DFT results

Cr2ReMoO12 (Pm, no. 6)
functional: r2SCAN+rVV10
remark: doubtful: it includes the strain energy of another functional's geometry
energy of mixing from CrMoO6 and CrReO6 in the P21/m structure: 1.889 meV/atom